Simulation summary

* SrMgFe₂ in Immm: r2SCAN computed band gap 0.0 eV
* AgRuF₄ in P2₁/c: LAK computed least direct gap 0.94 eV